First-principles data

Within r²SCAN, a P vacancy near the interface of Al2O3 on In-terminated InP(001) (2.0 Å into the InP from interface 1, the upper cation-terminated (001) face of InP against Al2O3) (remark: one site in one model; a metastable level in HSE06; the same calculation in HSE06 missed its lab check) is found to have a thermodynamic charge transition level ε(+3/+2) referenced to the InP valence band maximum of 0.24 eV.
Within r2SCAN+rVV10, an individual carbon adatom on the surface of monolayer 1T-ZrS₂ is found to have a nearest-neighbor S distance at the saddle point of the minimum-barrier hop of 1.75 Å, a saddle-point height over the outermost atom of the clean surface, lowest-energy hopping path of 0.80 Å, a Bader charge at the saddle point of the lowest-barrier hop of -0.39 e and an abs(μ_spin) on the adatom (Hirshfeld, easiest-hop saddle) of 0.00 μB.
C on O's site next to a vacancy of O in β-Ga2O3 (space group C2/m) (on the O site with 3 Ga neighbours at a mean 1.91 Å and the O site with 4 Ga neighbours at a mean 2.01 Å, net spin 1 μB at charge +1 and 0 μB at charge 0, in a metastable form at charge 0) was studied in r²SCAN (remark: one charge is never the lowest (negative U); a lower electronic state was found; the host also self-traps holes; such barriers missed their lab check, and real ones can be far lower), where its hole capture barrier from Marcus theory (initial charge state 0) equals 0.63 eV.
wurtzite GaN co-doped with Li (12.5% of cation sites) and Si (25% of cation sites) (stress-free, one quasi-random Ga30Si12Li6N48 cell, lowest unconstrained path found for polarization reversal in 48 formula units) was studied in HSE06 on r2SCAN+rVV10 geometries (remark: not checked against measurements), where its ΔE_sw (switching barrier) equals 92.6 meV per formula unit.
An O atom (bonded to 1 Ga and 2 Zn; to 1 In, 1 Ga and 2 Zn without the defect; 3.80 Å from the defect) at an O vacancy holding one H (charge -1; as H on metal; the missing O was bonded to 2 In, 1 Ga and 1 Zn; nearest metals Ga at 2.1 Å, In at 2.2 Å, Zn at 2.2 Å, In at 2.4 Å and Zn at 3.2 Å) in a-InGaZnO (In:Ga:Zn = 1:3:2) was studied in r²SCAN (remark: not checked against measurements; a learned potential made the glass; it may ionize in a larger cell; metals trap two of the electrons, and in HSE06 such forms are almost never as stable as charge +1; without the cell's charged background, about 0.2 eV higher per unit of positive charge; with the core hole its sign may differ), where its initial-state oxygen 1s core-electron binding energy minus its mean value in the film without defects equals 0.02 eV and its initial-state ΔBE(O 1s) vs. the same atom without the defect equals -0.13 eV.
Within PBEsol on HSE06 geometries, the Ga_Al–Oᵢ complex in corundum (Al₂O₃) (charge +1, spin 1/2, about C1 symmetry, nucleus: Al with 6 O at 1.80 to 2.03 Å, 2.77 Å from the atom with the most spin) is found to have a quadrupole coupling constant C_Q(²⁷Al) of 4.54 MHz and a Voronoi atomic spin population ρ of 0.001 electrons.
an SnS-type monolayer of SnGeSeTe (Ge and Te above, Sn and Se below) (in a form with no polar shift, on its own relaxed lattice) was studied in r2SCAN+rVV10 (remark: not checked against measurements), where its relative energy (polar phase set to zero) equals 44.93 meV per 4-atom cell.
Within HSE, the Cr_Mg defect in MgO (space group Fm3̄m, #225) (charge 0, spin 2, about D4h symmetry, nucleus: O with 5 Mg at 2.05 to 2.11 Å and 1 Cr at 2.17 Å, 2.17 Å from the atom with the most spin, mean of 4 alike) is found to have an isotropic ¹⁷O HFCC of -8.65 MHz, an electron–nuclear dipolar coupling constant T for ¹⁷O (A∥ = A_iso + 2T) of -0.58 MHz, a C_Q(¹⁷O) of -0.27 MHz, a η_Q of 0.53, a Voronoi atomic spin population ρ of 0.056 electrons and a site-projected net spin of s character (PAW sphere) of 0.004 electrons.
Within rev-vdW-DF2, Mo((CH₃)₃CN)2(N(CH₃)₂)2* → Mo((CH₃)₃CN)2(CH₃NCH₂)(N(CH₃)₂)* + H* on Mo(110) with 5.7 CH₃/nm² preadsorbed (1.75 nm² cell) (remark: this method missed its lab check on clean surfaces' barriers; getting through the layer probably has a higher barrier; it binds differently on the clean surface) is found to have a transition-state energy relative to that on the clean surface, both referenced to the gas phase of 4.37 eV.
One impact of a neutral 25 eV Ar atom on reconstructed variant of OH-bearing amorphous SiO₂ (incident along the normal, on a line that passes 1.06 Å from O 2.2 Å below the top and 1.50 Å from Si 2.4 Å below the top, slab at 0 K, at the moment of the greatest force on the projectile) was studied in RPBE on r2SCAN geometries (remark: not checked against measurements; one trajectory, not a mean; a learned potential made the glass), where its relative potential energy (reference: substrate at rest, projectile far from the surface) equals 8.17 eV.
Within r2SCAN on r2SCAN+rVV10 geometries, a Cl atom (in Cl4Hf; bonded to Hf, and to Ga of the surface; accepting an H bond from N) of reacted HfCl4 (turned into Cl4FHf (with F from the slab, on F and Ga)) on GaN(10-10), with one F on each top Ga and one H on each top N (coverage 1.01 per nm²) (remark: other products may be lower) is found to have a Bader atomic charge q(Cl) in the electronic ground state of -0.59 e, a q_Bader(Cl) with the core hole (hole charge included) of 0.06 e and a ΔN_Bader of the adsorbate (core-hole state minus ground state, overestimates charge transfer) of 0.25.
the gas-phase ion-pair formation e⁻ + V(NMe2) → V⁻ + NMe2⁺ (rearranged) + e⁻ was studied in PBE0-D3(BJ)//ωB97X-D3(BJ) (remark: not checked against measurements), where its thermodynamic threshold energy at 0 K equals 8.39 eV.
subsurface H_i below the stepped Rh(211) surface (1.4 H atoms/nm², most stable site 2.15 to 4.3 Å deep) was studied in rev-vdW-DF2, where its greatest distance moved by a host atom equals 0.05 Å and its host-lattice distortion energy E_dist equals 0.09 eV.
Within HSE06 on r2SCAN geometries, an O atom (bonded to 2 In and 2 Zn; 3.15 Å from the defect) at an O vacancy (charge 0; the missing O was bonded to 3 In; nearest metals In at 1.3 Å, In at 1.7 Å, In at 3.4 Å, Zn at 3.5 Å and In at 3.5 Å) in amorphous In-Zn mixed oxide with a molar In-to-Zn ratio of 2:1 (remark: such values missed their lab check; a learned potential made the glass; the structure isn't a minimum in HSE06; it may ionize in a larger cell; includes a lasting rearrangement of the glass) is found to have a ¹⁷O C_Q of 2.45 MHz.
the reaction MoH2Cp2* → MoH2(Cp)* + (Cp)* on Si-terminated tetragonal MoSi2(112) precovered with 6.1 Cl per nm² (1.65 nm² cell) was studied in harmonic transition-state theory on optB88-vdW//rev-vdW-DF2 (remark: the same calculation in rev-vdW-DF2 missed its lab check on clean surfaces' barriers; the surface itself rearranges; includes a transfer of charge that depends on the cell, and is probably overstated; the layer rearranges into a higher form than its reference, and a lower one may exist; the search may have missed a lower arrangement of the layer; may include a further rebuilding of the surface; DFT didn't follow the whole path; may be too fast, as any rise to the separated fragments isn't counted), where its base-10 logarithm of the forward reaction rate constant in s⁻¹ at 200 °C equals -15.0, its base-10 logarithm of the forward reaction rate constant in s⁻¹ at 300 °C equals -10.2 and its base-10 logarithm of the forward reaction rate constant in s⁻¹ at 400 °C equals -6.8.
Al on Zr's site near the interface of amorphous ZrO2 on amorphous Al2O3 (0.7 Å into the amorphous ZrO2 from interface 1, at a site bonded to 7 O) was studied in TASK (remark: one site in one model; includes a wider rearrangement of the stack; involves a charge at which the stack's own anions bond to each other; not converged with the cell's size; the same calculation in HSE06 missed its lab check), where its U_eff (q = 0) equals -0.59 eV.
Within r²SCAN, the C_P–Si_In complex in ZB InP (charge 0, C3v symmetry, local vibrational mode: the 5th highest of 6 found about its light atoms, in a phonon gap) (remark: further local modes may be missing) is found to have a proportion of the vibrational mode's kinetic energy localised on the silicon of the defect of 0.27, a mode KE fraction on one P at 2.37 Å from defect Si (max. of 3 values) of 0.17, a squared amplitude of the normalized mass-weighted eigenvector on a P atom 2.37 Å from the defect Si, 2nd largest of 3 such values of 0.14, a 3rd largest fractional contribution to the mode kinetic energy among the 3 P neighbors 2.37 Å away from the Si of the defect of 0.14, a proportion of the vibrational mode's kinetic energy localised on the carbon of the defect of 0.06 and a fractional contribution to the mode's kinetic energy from the largest contributor of 3 indium atoms 2.31 Å from the defect's carbon of 0.04.
An O atom (bonded to 2 Ga and 2 Zn; 3.08 Å from the defect) at an O vacancy holding one H (charge +1; as H on metal; the missing O was bonded to 4 Zn; nearest metals Zn at 1.7 Å, Zn at 1.9 Å, Zn at 2.1 Å, Zn at 2.4 Å and Zn at 3.4 Å) in amorphous Ga-Zn mixed oxide with a molar Ga-to-Zn ratio of 1:2 was studied in HSE06 on r2SCAN geometries (remark: such values missed their lab check; a learned potential made the glass), where its ¹⁷O C_Q equals 2.17 MHz.
The etch step (*GeH)(*Si)2Si(OH) + H2O(g) → (*GeH)(*Si)Si(OH)2 + *SiH (H2O breaking the Si-Si back bond) on (2×1) Si₀.₅Ge₀.₅(100) with one hydrogen atom chemisorbed on each atom of the surface dimers (at the Si that starts bonded to O at 1.66, Si at 2.35, Si at 2.36 and Ge at 2.47 Å, whose 2.36 Å bond breaks, 1.22 nm² cell) was studied in transition-state theory on HSE06-D3(BJ)//r2SCAN+rVV10 with a ωB97M-V cluster correction (remark: r2SCAN+rVV10 missed its lab check on barriers; one random arrangement of the alloy), where its log10 reaction rate (s⁻¹ per free site, from gas, 1 Torr, 25 °C) equals -17.6, its log10 reaction rate (s⁻¹ per free site, from gas, 1 Torr, 250 °C) equals -9.3, its log10 reaction rate (s⁻¹ per free site, from gas, 1 Torr, 600 °C) equals -4.7, its log10 of the rate constant in s⁻¹ for passage from the adsorbed state through the TS at 25 °C equals -14.7, its log10 of the rate constant in s⁻¹ for passage from the adsorbed state through the TS at 250 °C equals -3.6 and its log10 of the rate constant in s⁻¹ for passage from the adsorbed state through the TS at 600 °C equals 2.2.
Within r2SCAN on r2SCAN+rVV10 geometries, the reaction Zn-O + HF → Zn-F + H-O of one molecule with one Zn-O bond in a-Zn₂SiO₄ (at one 1.95 Å bond picked as typical, with the attacked Zn bonded to 4 O, and the leaving O to 1 Si and 2 Zn at angles of 109° and 135° to the bond) (remark: the same calculation in r2SCAN+rVV10 missed its lab check on reaction energies; a learned potential made the glass; other bonds change too; the search is unsure in glasses with a metal; the attacked bond doesn't fully break) is found to have a product-state energy with the free molecule plus empty glass as the zero of energy (negative = more stable) of 0.45 eV.
The Ca_Al defect in ordered Ga₀.₂₅Al₀.₇₅P (space group P4̄3m, #215) (an ordered alloy) was studied in DD-RSH-CAM (remark: a lower state may be missing; a charge may not be stable; a further charge may be stable; this method missed its lab check), where its highest stable charge state equals 1 e.
Within GGA-PBEsol, the Fᵢ defect in sphalerite ZnSe (in the lowest form on its migration path) (remark: not checked against measurements) is found to have a relaxation volume at charge -1, Fermi level at the top of the valence band of 4.5 Å3 and a relaxation volume ΔV_rel of the -1 charge state, Fermi energy at the conduction band edge of -5.2 Å3.
a short-circuited TiN(111)/Hf₀.₅Zr₀.₅O₂(001)/TiN(111) capacitor with a polar Pca2_1 film and N-terminated electrodes (6 cation planes thick, ordered alloy, rock-salt TiN strained to fit the film, abrupt single-domain model, polarization counted from cubic fluorite, planes counted from the interface that the polarization points away from) was studied in r2SCAN+rVV10 (remark: not checked against measurements; an electrode reconstructed), where its mean cation Bader charge q_Bader in cation plane 1 equals 2.62 e, its mean cation Bader charge q_Bader in cation plane 2 equals 2.66 e, its mean cation Bader charge q_Bader in cation plane 3 equals 2.67 e, its mean cation Bader charge q_Bader in cation plane 4 equals 2.67 e, its mean cation Bader charge q_Bader in cation plane 5 equals 2.67 e and its mean cation Bader charge q_Bader in cation plane 6 equals 2.59 e.
Solute Co atoms in Ni₃Si (space group Pm3̄m, #221) (rich limits set by the pure elements or spontaneous vacancies, ignoring other compounds) was studied in optB86b-vdW on r2SCAN geometries (remark: the same calculation in r2SCAN missed its lab check; this route is in doubt), where its activation energy for Ni-vacancy-mediated diffusion at equilibrium under Ni-rich conditions, referenced to the most stable site equals 2.66 eV and its activation energy for Ni-vacancy-mediated diffusion at equilibrium under Si-rich conditions, referenced to the most stable site equals 2.06 eV.